HSE06 predicts that a C-on-Si substitution in sinoite (Si2ON2) (remark: this charge state isn't settled) has a distance between C and its nearest neighbor N in the -4 charge state of 1.50 Å and a C off-site displacement, q = -4 of 1.33 Å.